{"compound": "NiCuLaGe2", "space_group": "No. 119", "method": "PET-OMat-S (machine-learned potential)", "lowest optical phonon at the zone centre (negative if imaginary) [cm⁻¹]": 58.01}